DFT results

Formula	Symmetry	System	Functional	Remark	Result
wurtzite zinc(II) oxide	P63mc, #186	Cu substitutional on Zn (CuZn), charge +1, spin 1, about C1 symmetry, nucleus: Zn with 4 O at 1.95 to 2.04 Å, 3.21 Å from the atom with the most spin, mean of 3 alike	PBEsol on HSE06 geometries	-	quadrupole coupling constant of ⁶⁷Zn 9.44 MHz; spin density integrated over the atom's Voronoi cell 0.009 electrons
InGaZnO4	P2/m	Al on Ga's site next to a vacancy of Ga, Ga and Zn ordered in rows, charge -2, spin 1/2, about Cs symmetry, nucleus: Zn with 5 O at 1.99 to 2.08 Å, 2.08 Å from the atom with the most spin, mean of 2 alike	PBEsol on HSE06 geometries	the sign means little, as η is near 1	quadrupole coupling constant of ⁶⁷Zn -17.6 MHz